vacuum-separated ZrO2 (010) slab containing 6 cation planes and constructed from the non-centrosymmetric orthorhombic structure (space group Pca2_1), polar axis c, with 1 HCl taken up on each face per 27 Å² cell by r2SCAN+rVV10 (remark: not checked against measurements) => change from the bulk in the spacing between cation layers 1 and 2 (counted from the surface, mean of both faces) -1.0 %, change from the bulk in the spacing between cation layers 2 and 3 (counted from the surface, mean of both faces) 0.3 %, change from the bulk in the spacing between cation layers 3 and 4 (counted from the surface, mean of both faces) -0.5 %
a free-standing (001) film of 6 cation layers cut from antipolar orthorhombic (Pbca) Hf0.5Zr0.5O2, indexed on a 10.0 × 5.2 × 5.1 Å cell, Hf and Zr in alternate planes, at +1.5% biaxial strain, bare by r2SCAN+rVV10 (remark: this method missed its lab check) => change from the bulk in the spacing between cation layers 1 and 2 (counted from the surface, mean of both faces) 0.2 %, change from the bulk in the spacing between cation layers 2 and 3 (counted from the surface, mean of both faces) 1.7 %, change from the bulk in the spacing between cation layers 3 and 4 (counted from the surface, mean of both faces) 0.7 %
antipolar Pbca HfO2 (211) slab in vacuum (5 cation layers), indexed on a 10.0 × 5.2 × 5.0 Å cell, at +3% biaxial strain, bare by r2SCAN+rVV10 (remark: this method missed its lab check) => change from the bulk in the spacing between cation layers 1 and 2 (counted from the face with the higher vacuum level) 0.1 %, change from the bulk in the spacing between cation layers 2 and 3 (counted from the face with the higher vacuum level) -1.0 %, change from the bulk in the spacing between cation layers 3 and 4 (counted from the face with the higher vacuum level) -0.4 %, change from the bulk in the spacing between cation layers 4 and 5 (counted from the face with the higher vacuum level) 0.0 %